First-principles data

- Fe2(SeO4)3 (ferric selenate) [P21/c], (10-1) surface, terminated by 3 O, with O, Se and O beneath, from the bulk band edges: hybrid DFT (HSE06) electron affinity 7.23 eV
- Ag1 Nb1 Rb2 S4(001) surface [Fddd], Rb-terminated, with 2 S beneath, from the bulk band edges: r2SCAN+rVV10 electron affinity 2.47 eV
- chalcopyrite ZnGeP2 [I-42d], (001) surface, ending in half a plane of P over ZnGe, from the bulk band edges: DFT (r2SCAN) electron affinity 4.12 eV; vs experiment: ZnGeP2 (I-42d): electron affinity 3.5 eV
- Cu4 K2 Se9 Y4(100) surface [C2/m], terminated by half a layer of Se, with K beneath, from the bulk band edges: DFT (r2SCAN) electron affinity 3.26 eV
- ordered Sn0.25Ge0.75O2(011) surface [Immm], terminated by 2 O, with 2 Ge beneath, from the bulk band edges: DFT (r2SCAN) electron affinity 6.38 eV
- Ba1 Nd2 O5 Pt1(001) surface [P4/mbm], terminated by half a layer of O, with Nd2O beneath, from the bulk band edges: hybrid DFT (HSE06) (remark: 4f levels left out) electron affinity 2.31 eV
- Sn4 Sr1 Te5(105) surface [Immm], Sn4 Sr1 Te5-terminated, with Sn4 Sr1 Te5 beneath, from the bulk band edges: r2SCAN+rVV10 electron affinity 3.46 eV
- Br5 C1 K2 O1 Os1(100) surface [Pnma], O-terminated, with Br, C and OsBr2 beneath, from the bulk band edges: hybrid DFT (HSE06) electron affinity 4.98 eV
- Ba1 Gd2 O5 Pd1(001) surface [P4/mbm], terminated by half a layer of O, with Gd2O beneath, from the bulk band edges: hybrid DFT (HSE06) electron affinity 2.86 eV
- rhombohedral Sb2Se3 [R-3m], (01-111) surface, ending in Se (out of SbSe) over Sb (out of SbSe) and Se, from the bulk band edges: hybrid DFT (HSE06) electron affinity 4.41 eV; vs experiment: Sb2Se3 (Pnma): electron affinity 4.15 eV
- arsenopyrite-type RuSbTe [P21/c], (010) surface, ending in SbTe over 2 Ru, from the bulk band edges: DFT (r2SCAN) electron affinity 4.22 eV
- Al2 B2 Ca1 O7(0001) surface [R-3c], terminated by half a layer of Ca, with O3B beneath, from the bulk band edges: DFT (r2SCAN) electron affinity -0.26 eV